Simulation summary

| crystal | symmetry | case | functional | result |
|---|---|---|---|---|
| tetragonal Co$_{2}$PdNi | #119 | (100) surface, t$_{film}$ = 5.4 Å | DFT (r2SCAN) | nearest-neighbor distance averaged over all atoms 2.488 angstrom; height difference between the highest and lowest nuclei in the film 3.871 angstrom; shortest interatomic distance 2.458 angstrom |
| orthorhombic RuGa$_{2}$ | #70 | (001) surface, t$_{film}$ = 13.0 Å | DFT (r2SCAN) | nearest-neighbor distance averaged over all atoms 2.549 angstrom; height difference between the highest and lowest nuclei in the film 11.05 angstrom; shortest interatomic distance 2.492 angstrom |
| tetragonal PbTe$_{2}$ | #140 | (100) surface, t$_{film}$ = 3.4 Å | DFT (r2SCAN) | nearest-neighbor distance averaged over all atoms 2.956 angstrom; height difference between the highest and lowest nuclei in the film 1.576 angstrom; shortest interatomic distance 2.828 angstrom |
| monoclinic La$_{2}$AgSi$_{2}$ | #12 | (010) surface, t$_{film}$ = 6.6 Å | DFT (PBEsol) | nearest-neighbor distance averaged over all atoms 2.718 angstrom; height difference between the highest and lowest nuclei in the film 4.583 angstrom; shortest interatomic distance 2.344 angstrom |
| tetragonal Mn$_{4}$FePtNi$_{4}$ | #83 | (110) surface, t$_{film}$ = 18.8 Å | DFT (PBEsol) | nearest-neighbor distance averaged over all atoms 2.456 angstrom; height difference between the highest and lowest nuclei in the film 17.98 angstrom; shortest interatomic distance 2.334 angstrom |
| MnPd$_{4}$Cu$_{4}$ | - | (110) slab, thickness t ≈ 11 Å (ordered-cell indices), Au substitution at the outermost Cu sites | DFT (PBEsol) | nearest-neighbor distance averaged over all atoms 2.584 angstrom; thickness between the outermost atoms 9.475 angstrom; distance from a substituted site to the nearest host atom in the film 2.670 angstrom |
| Mg$_{4}$PtPdGe$_{2}$ | - | (11$\bar{2}$0) slab, ~9 Å thick, outermost Mg replaced by Hg | DFT (PBEsol) | nearest-neighbor distance averaged over all atoms 2.616 angstrom; thickness between the outermost atoms 7.849 angstrom; distance from a substituted site to the nearest host atom in the film 2.804 angstrom |
| LiVTiSe4 | Cm | (010) surface, 6.9 Å film | DFT (PBEsol) | nearest-neighbor distance averaged over all atoms 2.407 angstrom; height difference between the highest and lowest nuclei in the film 6.034 angstrom; shortest interatomic distance 2.301 angstrom |
| RbNaSe | P4/nmm | (100) surface, 9.6 Å film | hybrid DFT (HSE06) | nearest-neighbor distance averaged over all atoms 2.999 angstrom; height difference between the highest and lowest nuclei in the film 7.260 angstrom; shortest interatomic distance 2.769 angstrom |
| monoclinic SnMoSe$_{3}$Te | #6 | 2D sheet, 1-layer | r2SCAN+rVV10 | nearest-neighbor distance averaged over all atoms 2.609 angstrom; thickness between the outermost atoms 3.635 angstrom; length of lattice vector a 3.496 angstrom; b-axis length 6.679 angstrom |
| Sr3V2O8 | C2 | (100) surface, 8.7 Å film | DFT (PBEsol) | nearest-neighbor distance averaged over all atoms 1.879 angstrom; height difference between the highest and lowest nuclei in the film 8.883 angstrom; shortest interatomic distance 1.671 angstrom |
| cubic PtPdCu$_{2}$ | #225 | (110) surface, t$_{film}$ = 10.5 Å | DFT (r2SCAN) | nearest-neighbor distance averaged over all atoms 2.558 angstrom; height difference between the highest and lowest nuclei in the film 8.466 angstrom; shortest interatomic distance 2.537 angstrom |